Computed values

We ran r2SCAN+rVV10//rev-vdW-DF2 on RhCp(CO) adsorbed on Rh(111) (remark: the same calculation in rev-vdW-DF2 missed its lab check; the slab's lower magnetic state isn't used) and found that its E_form using solid Rh and CH4, H2O and H2 gases as references is 6.28 eV.